Task: estimate the r2SCAN result for Ir1 Nb1 (space group Pmma).
Answer: wavelength (dip in reflectance) 670 nm and reflectance (dip in reflectance) 54 %

Q: What does r2SCAN+U give for Cr3 Fe2 Li4 O16 Ti3 (space group P1)?
A: The other spins edge below the valence band top is 0.75 eV and the other spins edge above the conduction band bottom is 1.73 eV.